Calculated properties

Within GGA-PBEsol, magnesium hafnate (R3c, no. 161) is found to have a formation enthalpy of -3.2 eV/atom.